Simulation summary

## Al2B3N4P [Imm2]
TASK results
remark: doubtful
hole mass (harmonic mean over directions): 0.385 m_e

## NbHfLaO₆ [P3̄1c]
r2SCAN+D3(BJ)-ATM results
remark: without LO-TO splitting
highest zone-center phonon: 723 cm-1

## Ti3Nb2Zn [Cmmm]
SG4 results
remark: doubtful: it includes the strain energy of another functional's geometry
formation energy: -0.03 eV/atom

## Ru₂MoNb₃ [Cmmm], -0.75% (001) biaxial strain
DFT-PBEsol results
lowest optical phonon at the zone centre (negative if imaginary): 123.1 cm⁻¹

## Si₅Sn [I4̄m2]
DFT-HSE06 results
remark: doubtful: it includes the strain energy of another functional's geometry
formation energy: 0.10 eV/atom

## RbKCs₂Te₂ [P4̄m2]
r2SCAN+rVV10 results
calculated band gap: 2.10 eV

## CuPtCo [P4/nmm]
MACE-MPA-0 (machine-learned potential) results
lowest optical phonon at the zone centre (negative if imaginary): 64.17 cm⁻¹

## V₂Ta₂CN [P3m1], using the Ta₂Nb₂CN cell parameters
DFT-HSE06 results
density of states within about 0.2 eV of the Fermi level: 0.419 states/eV per atom